Simulation summary

The band of the antisymmetric Hf-O stretch of O bonded to two Hf (one mode per cell) at the reacting site before the step O-HfCl3* + H2O → O-HfCl2(OH)* + HCl (earlier: HfCl4 binds at O-H and loses Cl as HCl) on amorphous HfO₂ with 6.7 OH/nm² (1.2 nm² cell) was studied in rev-vdW-DF2 (remark: such values missed their lab check in r2SCAN+rVV10; one small patch, and a learned potential made the glass), where its harmonic wavenumber equals 782 cm-1.

Within rev-vdW-DF2, the band of the twist of CH2 bonded to two C (the higher in wavenumber of 2 such; one mode per cell) at the reacting site after the step O-H* + SiMe3(NC4H8) → O-SiMe2(NC4H8)* + CH4 on α-cristobalite SiO2(101) with 4.9 single silanols per nm² (1.6 nm² cell) (remark: such values missed their lab check in r2SCAN+rVV10; the product may have lower forms) is found to have a harmonic wavenumber of 1223 cm-1.

The band of the symmetric Si-Cl stretch of Cl bonded to Si (one mode per cell) at the reacting site after the step SiCl2(g) → SiCl2* (at neighbouring atoms of two dimers in one row (bare Ge and bare Ge)) on clean Si(001)-(2×1) surface (2.4 nm² cell) was studied in PBEsol (remark: the product may have lower forms), where its harmonic wavenumber equals 497 cm-1.

The band of the wag of SiH2 bonded to C and Si (mixed with the rock of CH3 bonded to Si; Si-C stretch of CH3 bonded to Si; one mode per cell) at the reacting site after the step SiH3CH3(g) → SiH2CH3* + H* (at the two atoms of one dimer (bare Si and bare Si)) on clean Si₀.₂₅Ge₀.₇₅(001)-2×1 (2.5 nm² cell) was studied in r2SCAN+rVV10 (remark: the product may have lower forms), where its harmonic wavenumber equals 677 cm-1 and its harmonic wavenumber with D in place of H equals 502 cm-1.

The band of the Si-N stretch of NH2 bonded to Si (2 modes per cell) at the reacting site before the step N-H* + SiMe3Cl → N-SiMe2Cl* + CH4 on β-Si3N4(0001) with 6.0 NH2 and 6.0 NH per nm² (1.5 nm² cell) was studied in r2SCAN+rVV10 (remark: such values missed their lab check in r2SCAN+rVV10), where its harmonic wavenumber (intensity-weighted mean) equals 837 cm-1 and its harmonic wavenumber with D in place of H equals 795 cm-1.

The band of the antisymmetric Ru-O stretch of O bonded to C and three Ru (mixed with the skeletal bend at Ru bonded to O and 9 Ru; 2 modes per cell) at the reacting site before the step OMe* → O* + CH3* (earlier: OMe is adsorbed alone) on uncovered (0001) face of ruthenium (1.0 nm² cell) was studied in PBEsol (remark: such values missed their lab check in r2SCAN+rVV10), where its harmonic wavenumber (intensity-weighted mean) equals 330 cm-1.

Within rev-vdW-DF2, the band of the symmetric Hf-N stretch of N bonded to two C and Hf (mixed with the rock of CH3 bonded to N; symmetric N-C stretch of CH3 bonded to N; one mode per cell) at the reacting site after the step Hf(NMe2)4 → Hf(NMe2)3* + NMe2* on p(2×2) asymmetric-dimer phase of bare Ge(100) (1.3 nm² cell) (remark: the product may have lower forms) is found to have a harmonic wavenumber of 534 cm-1.